DFT results

HSE06 predicts that the (110) surface plane of FePd2Au in P4/mmm (5.9 Å film) has a computed band gap E_g of 0.00 eV. PET-OMat-S (machine-learned potential) gives the (11-20) surface plane of RbZnP in P63/mmc (4.1 Å film) a surface energy per unit area of 0.29 J/m². OFR2 predicts that RuAgO4 in I41/a has a volume per atom of 12.5 Å^3/atom. LDA predicts that a Ta-on-Zr substitution in Hf6Zr2Mn in P-62m (1 in 6) (remark: doubtful: it includes the strain energy of another functional's geometry) has an energy of substitution of 0.26 eV. SevenNet-l3i5+D3(BJ) (machine-learned potential) predicts that SrCa2Mg3O6 in C2/m has a polycrystalline transverse sound velocity of 4.325 km s⁻¹ and a θ_D^el of 620.5 K. optB86b-vdW gives a two-dimensional crystal of Hf3S2Se3Te in Cm (1 layer) (remark: doubtful: it includes the strain energy of another functional's geometry) a formation energy per atom of -1.30 eV atom⁻¹. HSE06 predicts that Li6Be3SiGe2 in Imm2 has a computed band gap E_g of 0.63 eV. PBEsol gives Ti2GeO6 in P42/mnm (remark: doubtful: two programs disagree under PBEsol) a lowest zone-centre optic mode frequency (negative when imaginary) of -47.29 cm⁻¹. PBEsol gives NbCo3 in Fmmm a density of states N(E) averaged over approximately E_F ± 0.4 eV of 1.234 states/eV per atom, a degree of spin polarisation around E_F of -26.12 % and a max. atomic spin moment m_s of 0.871 μB. PBEsol predicts that Hg substituting for Ga (6-fold site) in KGa3 in F222 (1 in 18) has an energy of substitution of 0.04 eV. r2SCAN predicts that a neutral vacancy on the Ge sublattice in SrMg2PtGe in I4mm (25-atom cell) has a mean radial displacement of the defect's first coordination shell (positive outward) of 0.076 Å and a maximum host-atom displacement Δr_max of 0.094 Å. r2SCAN predicts that the (110) surface plane of K2OsBr6 in C2/m (11.7 Å film) has a total magnetic moment per atom of 0.22 Bohr magnetons per atom. LDA predicts that the (110) surface plane of Y4NbN5 in I4 (10.6 Å film) has a computed band gap E_g of 0.00 eV. MS1 predicts that a Se-on-As substitution in In4P2AsSb in I-4 (1 in 5) (remark: doubtful: it includes the strain energy of another functional's geometry) has an energy of substitution of -0.11 eV. WC gives a neutral Ta vacancy (next to 1 Au, 3 Ta and 12 V) in Ta3V8Au in P3m1 (36-atom cell, from the pure elements) (remark: doubtful: it includes the strain energy of another functional's geometry) a ΔE_f of 5.39 eV. PBEsol+DMFT predicts that a neutral Ru-on-Ir antisite in MgRuIrGe in F-43m (32-atom cell) has a max. long-lived d moment (PM state) of 0.115 μB and a maximum short-time (τ = 0) d-shell moment of 1.380 μB.